Crystal; Symmetry; System; Theory; Remark; Result
tetragonal HfZrRu2Bi2; P-4m2, No. 115; -; WC; doubtful: it includes the strain energy of another functional's geometry; formation enthalpy -0.27 eV/atom
rhombohedral AuBiTe2; R-3m, No. 166; -; DFT-PBEsol; -; lowest optical-branch frequency at the BZ center (negative for an imaginary mode) 64.19 cm⁻¹
tetragonal B2NP; I-42d, No. 122; -1% strain applied along the [100] axis; DFT-PBEsol; -; "lowest optical-branch frequency at the BZ center (negative for an imaginary mode) 391.0 cm⁻¹; direction-averaged lattice contribution to the thermal conductivity at 300 K 228.1 W/m·K; basal-plane (⊥ c) lattice thermal conductivity at T = 300 K 236.6 W/m·K; κph ∥ c at 300 K 211.2 W/m·K; κl,avg (300 K, no isotope scattering) 245.4 W/m·K"
tetragonal Fr2MoOCl5; I4mm, No. 107; -; PBEsol+U; -; net magnetization 0.11 μ_B/atom
rhombohedral CdY4Zn2Al; R-3m, No. 166; -; DFT-PBEsol; -; "stiffness matrix element C33 138.9 GPa; stiffness matrix element C44 31.49 GPa; Voigt-Reuss-Hill Poisson ratio ν_VRH 0.270; vL (polycrystal) 4.488 km/s; transverse acoustic velocity vT in polycrystalline form 2.521 km/s; θD from elastic constants 293.7 K"
hexagonal KScO2; P63/mmc, No. 194; -; SevenNet-l3i5 (machine-learned potential); -; volume 14.1 Å³ per atom
Rb2NaHgF6; Fm-3m; -; r2SCAN+SOC; doubtful: the average over energy may be far from the value at the Fermi level itself, and can even change the other way; N(E) within ~0.2 eV of EF 0.853 states/eV per atom
hexagonal CaAuB; P-6m2, No. 187; using the CaIrB cell parameters; DFT (LDA); -; calculated E_gap 0.00 eV